Within PBEsol, intermetallic WMnIrRh (I-4m2) (remark: not the ground state) is found to have a formation energy of -0.21 eV/atom.
intermetallic Co4Pd (Immm) was studied in r2SCAN, where its formation energy equals 0.02 eV/atom.
Within LAK, Sb3Al2PAs4 (R3m) (remark: doubtful: it includes the strain energy of another functional's geometry) is found to have a formation energy of -0.04 eV/atom.
Cd6S2Te3Se (P1) was studied in SevenNet-l3i5+D3(BJ) (machine-learned potential), where its formation energy equals -0.49 eV/atom.